Simulation summary

hexagonal Ti2Al (P63/mmc) by DFT-r2SCAN => mean density of states in a window of roughly ±0.2 eV centred on EF 1.026 states/eV per atom, arithmetic mean of the Voigt and Reuss shear moduli 76.03 GPa, Young's modulus (Voigt–Reuss–Hill average) 189.0 GPa, C11 230.6 GPa, C12 102.1 GPa, C13 48.90 GPa
hexagonal niobium diarsenide (P6422) by v2-sregTM => mean density of states in a window of roughly ±0.2 eV centred on EF 0.531 states/eV per atom
tetragonal CuNiSn4 (P4/mmm) by r2SCAN+rVV10 => mean density of states in a window of roughly ±0.2 eV centred on EF 0.340 states/eV per atom
L1₂-ordered Pt3Ag, +2% uniaxial strain along [110], other dimensions held by LAK => mean density of states in a window of roughly ±0.2 eV centred on EF 0.965 states/eV per atom, avg. Fermi velocity vF 3.956 10⁵ m/s, energy difference ΔE with respect to the unstrained lattice 4.479 meV per atom, uniaxial stress (+ tensile, − compressive) 4.074 GPa